Computed values

- pristine MgO(100), surface Mg atom (bonded to 5 O, and to Al of the adsorbate; 0.1 Å below the adsorbate-free surface's top heavy atom; one of 2 alike) beside the adsorbed product of the step AlMe3 → AlMe2* + Me*, coverage 0.71 per nm²: HSE06 ΔSCF on r2SCAN+rVV10 geometries (remark: its lab check passed, but had no case like this; the product may have lower forms) XPS chemical shift of Mg 2p3/2 from the substrate component 0.47 eV